Calculated properties

With r2SCAN, we obtain for HfSc3N4 in Pm-3m a cell volume per atom of 11 A^3/atom.

When Si3N4 (amorphous) is measured, the band gap is 5.0 eV (stoichiometric). With LDA, we obtain for willemite-II trisilicon tetranitride in I-43d a calculated largest energy gap near the Fermi level of 3.880 eV and a calculated HOMO-LUMO gap of 3.880 eV.

Calculations on the point defect v_O^{×} (site 4 of 5) in Pb2TiHfO6 in Pmm2 (30-atom cell, from the pure elements) with PBE (remark: doubtful: it includes the strain energy of another functional's geometry) yield a ΔEf of 4.6 eV.

With PBE0@PBE, we obtain for GeSi5N8 in I-4 a calculated largest energy gap near the Fermi level of 5.849 eV and a calculated HOMO-LUMO gap of 5.849 eV.

With HSE06, we obtain for GeSb2Se4 in R3m (remark: doubtful: the step to a band edge, which was taken from another method's bands, may not hold here) a calculated smallest direct gap of 0.327 eV.

Calculations on the (11-20) GeSi2C2Sn surface in P3m1 (3.5 Å film) with PBEsol yield an E_vac − E_CBM of 4.2 eV.

With r2SCAN, we obtain for Mo substituting for W in hexagonal WSi2 in P6222 (1 in 9) a lattice parameter along the a axis of 4.582 Å, a unit-cell parameter c of 6.607 Å, a mean distance between the dopant and its 10 nearest neighbours of 2.616 Å and an atomic volume change ΔΩ/Ω0 of -0.024 %.

Calculations on the point defect v_Ag^{×} in YAgF4 in R-3m (24-atom cell) with PBE yield a mean radial shift ⟨Δr⟩ of the defect's first neighbours (negative if inward) of 0.200 Å and a maximum host-atom displacement of 0.354 Å.